Computed values

Q: What does HSEsol give for the (001) surface of MnFe4 (Fmmm) (9.9 Å film) (remark: doubtful: it includes the strain energy of another functional's geometry)?
A: The surface formation energy is 1.78 J/m2.

Q: What does HSE06 give for indium monotelluride(101) (I4/mcm) (8.1 Å film)?
A: The EA is 3.84 eV.

Task: estimate the vdW-DF-cx result for ScAgSe2(001) (P212121) (19.6 Å film).
Answer: theoretical electronic band gap 0.96 eV

Q: What does PBEsol give for La3BiSe2(10-10) (P-3m1) (7.6 Å film)?
A: The electron work function is 3.03 eV.

Q: What does r2SCAN give for CoPd3Ni3(11-20) (R3m) (5.2 Å film)?
A: The surface formation energy is 1.87 J/m2.

Task: estimate the SCAN+rVV10 result for an ultrathin sheet of TeSe2.
Answer: theoretical maximum bandgap in the neighbourhood of the Fermi energy 0.607 eV and theoretical ε(lowest unoccupied) − ε(highest occupied) 0.607 eV

Q: What does HSE06 give for a neutral Y vacancy (V_Y) (site 2 of 3) in yttrium(III) selenide (C2/m) (30-atom cell)?
A: The theoretical maximum bandgap in the neighbourhood of the Fermi energy is 2.092 eV and the theoretical ε(lowest unoccupied) − ε(highest occupied) is 0.000 eV.

Task: estimate the MS1 result for a neutral Hf vacancy (site 2 of 5) in Hf8C3N3 (P-1) (28-atom cell, from the pure elements) (remark: doubtful: it includes the strain energy of another functional's geometry).
Answer: ΔEf 3.25 eV

Q: What does PET-MAD-S 1.6 (machine-learned potential) give for W2IrRh3Al2 (I4mm)?
A: The shear modulus (VRH average) is 127.7 GPa, the Hill-averaged Young's modulus is 320.6 GPa, the maximum phonon frequency at Γ (simulation cell) is 378.3 cm⁻¹, the enthalpy of mixing ΔH_mix from the P4/mmm end members WRh2Al and WIr2Al is -6.964 meV per atom, the ν_VRH is 0.255 and the polycrystalline longitudinal sound velocity is 5.338 km s⁻¹.

Q: What does PBEsol give for the (001) surface of Ti6TaCo5 (Immm) (6.3 Å film)?
A: The electron work function is 4.20 eV.

Task: estimate the r2SCAN result for B19′ NiTi(001) (13.9 Å film).
Answer: DOS near EF (about ±0.2 eV) 0.575 states/eV per atom

Task: estimate the r2SCAN result for Mg2GaAl3O8 (R3m).
Answer: energy at which optical absorption first reaches 10 per micrometre 5.750 eV, reflectance at 589 nm 7.434 %, optical constant n at 589 nm 1.750, optical constant k at λ = 589 nm 0.000, optical constant n at 193 nm 1.926 and optical constant k at λ = 193 nm 0.217